Simulation summary

formula & symmetry & case & method & remark & result \\
\hline
As3 Ga1 Na6 & P2_1/c, monoclinic & (001) surface & r2SCAN+rVV10 & - & ionization potential (IP) 3.13 eV \\
Bi1 O4 Ta1 & Pnna, orthorhombic & neutral V_Bi defect & r²SCAN & - & M_tot(with vacancy) − M_tot(pristine) 1 μB \\
Ag16 Hg8 Mo1 Se32 Sn7 & Cm, monoclinic & - & r2SCAN+rVV10 & the magnetic order is undecided & largest site-resolved magnetic moment 1.19 μB; magnetization 0.01 T; energy by which FM order is favored over the best competing order 0.0 meV per magnetic atom \\
Os1 Rh48 W23 & Pm, monoclinic & - & r²SCAN & - & K0 312 GPa \\